RPBE//r2SCAN+rVV10 gives the reaction O-H* + ZnMe2 → O-ZnMe* + CH4 (first ligand exchange) on hydroxylated α-phase Al2O3(0001) at 15.3 bridging OH per nm² (simulation box cross-sectional area: 1.37 nm2) (remark: not checked against measurements) an energy of adsorption of the unreacted species (exothermic taken as negative) of 0.35 eV, a reaction energy with reactants and products at infinite separation of -0.77 eV, a pre-desorption reaction energy E_rxn (vs. separated reactants) of -0.69 eV and a desorption energy of the gas-phase product of -0.08 eV.
rev-vdW-DF2//r2SCAN+rVV10 predicts that the etch step (*O)SiF3 + HCl(g) → *OH + SiClF3(g) (HCl breaking the last Si-O back bond; once the site has reacted with 3 HF) on bare α-quartz SiO2(0001), closed by siloxane bridges (1.44 nm² cell) (remark: not checked against measurements) has an adsorption energy of the pre-reaction complex (negative if exothermic) of -0.22 eV, a ΔE_rxn with reactants and products at infinite separation of 0.24 eV, a rxn energy (sep. reactants → sep. products, best site found) of 0.18 eV, an energy change on forming the adsorbed products from the separated reactants of -0.03 eV and a desorption energy of the gas-phase product of 0.27 eV.
r2SCAN+rVV10 predicts that the etch step *Si + *NH2 + HBr(g) → *Si-Br + NH3(g) (HBr turning NH2 into NH3; once the site has reacted with 2 HBr) on uncovered (0001) surface of beta-phase Si3N4 (simulation box with 1.50 nm² in-plane area) (remark: not checked against measurements; the surface is metastable, as it has a lower form) has an adsorption energy of the pre-reaction complex (negative if exothermic) of -0.86 eV and an energy change on forming the adsorbed products from the separated reactants of -2.17 eV.
ωB97M-V//r2SCAN+rVV10 gives the reaction O-H* + Si2Cl6 → O-Si(SiCl3)Cl2* + HCl (first ligand exchange; SiCl3 = trichlorosilyl) on hydroxylated anatase TiO2(001) with 4.7 terminal OH/nm² (slab model with a 1.28 nm² lateral cell) (remark: not checked against measurements; a more strongly bound state lies off this path) a precursor-state adsorption energy before reaction (negative = bound) of -0.71 eV.
ωB97M-V//r2SCAN+rVV10 predicts that the etch step *AsH + HI(g) → I (on 2 Ga) + *AsH-H (HI splitting its H-I bond) on GaAs(100)(2×2) whose outermost As dimers each bear a single H (periodic surface cell, 1.28 nm² in area) (remark: not checked against measurements) has an adsorption energy of the unreacted molecule (negative = exothermic) of -0.30 eV and an E(product) − E(separated reactants) of -0.99 eV.
HSE06-D3(BJ)//r2SCAN+rVV10 predicts that the ligand transfer F* + HBr → Br* + HF, which hands Br to a top Hf atom (originally bonded to 5 F and 3 O) on fluorinated (-111) facet of m-HfO2 carrying 18.3 F per square nanometre (periodic surface cell, 1.31 nm² in area) (remark: not checked against measurements; the starting site has a lower form; the surface is metastable, as it has a lower form) has an adsorption energy of the unreacted molecule (negative = exothermic) of -0.39 eV and an energy of the separated products relative to the separated reactants, in the most stable surface configuration found of 0.27 eV.
RPBE//r2SCAN+rVV10 predicts that the etch step (*Si)2(*SiH)Si• + CH3F(g) → (*Si)2(*SiH)SiF + CH3(g) (the dangling bond taking F from CH3F) on dimerized Si(100)-(2×1) with one terminal Si-H bond per dimer atom (simulation box with 1.18 nm² in-plane area) (remark: not checked against measurements) has an adsorption energy of the pre-reaction complex (negative if exothermic) of 0.17 eV, a ΔE_rxn with reactants and products at infinite separation of -0.77 eV, an energy change on forming the adsorbed products from the separated reactants of -0.65 eV and a desorption energy of the gas-phase product of -0.12 eV.
rev-vdW-DF2//r2SCAN+rVV10 gives the etch step (*Si)GeF3 + HF(g) → *SiH + GeF4(g) (HF breaking the last Ge-Si back bond; once the site has reacted with 2 F2) on (2×1)-reconstructed Si0.5Ge0.5(100) surface with each dimer atom terminated by one fluorine atom (at the Ge that starts bonded to F at 1.70, F at 1.76, F at 1.76, F at 2.27 and Si at 2.37 Å, whose 2.37 Å bond breaks, 1.22 nm² cell) (remark: not checked against measurements; one random arrangement of the alloy) an adsorption energy of the pre-reaction complex (negative if exothermic) of -0.29 eV.
r2SCAN+rVV10 predicts that the etch step NF3(g) → F (on 1 C) + NF2 (near the surface, with no covalent bond to it) (NF3 breaking its N-F bond) on bare diamond(100), with symmetric dimers (2×1) (1.01 nm² cell) (remark: not checked against measurements; r2SCAN+rVV10's magnetism here may be an artefact) has an adsorption energy of the pre-reaction complex (negative if exothermic) of -0.20 eV.
r2SCAN+rVV10 predicts that the ligand transfer F* + AlCl(CH3)2 → Cl* + AlF(CH3)2, which hands Cl to a top Al atom (originally bonded to 5 F) on α-AlF3, (11-20) surface (periodic surface cell, 1.39 nm² in area) (remark: not checked against measurements) has an adsorption energy of the unreacted molecule (negative = exothermic) of -2.00 eV, a ΔE (separated reactants → separated products) of 0.05 eV, an energy of the adsorbed product state with respect to the separated reactants of -2.07 eV and a product desorption energy of 2.12 eV.
r2SCAN+rVV10 predicts that the ligand transfer F* + HBr → Br* + HF, which hands Br to the added Zr atom (originally bonded to 6 F) on β-ZrF4(100) with one added ZrF4 unit (periodic surface cell, 1.54 nm² in area) (remark: not checked against measurements) has an adsorption energy of the unreacted molecule (negative = exothermic) of -0.52 eV, a ΔE (separated reactants → separated products) of 0.27 eV, an energy of the adsorbed product state with respect to the separated reactants of -0.35 eV and a product desorption energy of 0.62 eV.
RPBE//r2SCAN+rVV10 predicts that the reaction MoF6 → MoF5* + F* (dissociative adsorption) on bare Cu(111) (0.88 nm² cell) (remark: not checked against measurements) has a precursor-state adsorption energy before reaction (negative = bound) of 0.02 eV.